Simulation summary

Task: estimate the r2SCAN+rVV10 result for C12H18N4O (space group P-1).
Answer: number of 2p electrons per nitrogen atom in filled states 3.2 and band center ε_2p − E_VBM of occupied N states -4.19 eV

Task: estimate the r²SCAN result for Tl-2212 (Tl-2212).
Answer: DOS at EF with SOC 0.08 per eV per atom

Task: estimate the r2SCAN+rVV10 result for Al2CaSb4Sr2 (space group C2/m).
Answer: average atomic basin volume of strontium from Bader analysis 21.6 Å3, average atomic basin volume of calcium from Bader analysis 14.6 Å3, average atomic basin volume of aluminum from Bader analysis 11.1 Å3 and average atomic basin volume of antimony from Bader analysis 47.9 Å3

Q: What does r²SCAN give for AlFe14V (space group Cmmm)?
A: The magnetic moment on the vanadium atom is -1.76 μB and the magnetic moment on the aluminum atom is -0.11 μB.